Calculated properties

ordered Cs₀.₅Rb₀.₅InBr₂ (space group C2, no. 5)
functional: LAK
remark: doubtful: it includes the strain energy of another functional's geometry
ΔH_mix relative to CsInBr₂ (C2/c) and RbInBr₂ (C2/c): 4.956 meV/atom